We ran PBEsol on PtAu (P-6m2) and found that its calculated density is 20.41 g/cm3, its ⟨d<sub>NN</sub>⟩ is 2.781 angstrom, its unit cell dimension a is 2.781 angstrom, its c is 4.762 angstrom and its smallest separation between any gold atom and another atom is 2.781 angstrom.
When ordered ZnS<sub>0.75</sub>Se<sub>0.25</sub> (P3m1) ((0001) in-plane biaxial strain of +1%) is calculated with PBEsol, the strain energy is 1.626 meV atom⁻¹ and the mean in-plane normal stress in the tension-positive convention is 1.455 GPa.
When ordered InP<sub>0.25</sub>Sb<sub>0.75</sub> (Pmm2) is calculated with r2SCAN, the Debye characteristic temperature from elastic data is 221.3 K.
When cubic germanium selenide is calculated with PET-OMat-S (machine-learned potential), the G<sub>H</sub> is 31.67 GPa, the Young's modulus (Voigt–Reuss–Hill average) is 78.01 GPa, the C11 is 136.6 GPa, the C12 is 4.37 GPa, the C44 is 18.39 GPa and the VRH Poisson's ratio is 0.232.